DFT results

Q: What does DFT-r2SCAN give for a Zn atom (bonded to 4 O at 1.89 to 2.02 Å) in InGaZnO4 quenched into the amorphous state at 3 K ps⁻¹ (sample 7, generated by quenching, no defect introduced) (remark: such values missed their lab check; a learned potential made the glass; the sign means little, as η is near 1)?
A: The nuclear quadrupole coupling constant C_Q of ⁶⁷Zn is 19.6 MHz and the asymmetry parameter η of the electric field gradient tensor is 0.94.